Simulation summary

## AlN in the flat-layer P6_3/mmc-type hexagonal structure (planarity imposed), cation sites 6.25% occupied by Hf and 2.08% vacant for charge neutrality, εxx = εyy = -2% referred to the wurtzite phase's (0001) plane, one SQS realization, Al44Hf3N48
HSE06 on r2SCAN+rVV10 geometries results
remark: not checked against measurements
valence band offset (this phase's VBM minus the wurtzite film's, aligned on the anions): -0.03 eV
bottom of the conduction band relative to that in the wurtzite film after aligning at the anion sites: -0.04 eV